Simulation summary

According to r²SCAN+rVV10, a freestanding (210)-oriented antipolar Pbca HfO<sub>2</sub> thin film with a thickness of 7 cation layers (indices based on a 10.0 × 5.2 × 5.0 Å unit cell, bare surfaces) (remark: not checked against measurements) has an average cation Bader charge in cation layer 7 (counted from the surface with the higher vacuum level) of 2.57 e.